Simulation summary

- ferroelectric lithium tantalate (R3c, no. 161): r2SCAN with spin–orbit coupling spin-splitting energy ΔE (VB) 2 meV, spin splitting ΔCB 18 meV, spin-splitting coefficient αCB 0.31 eV Å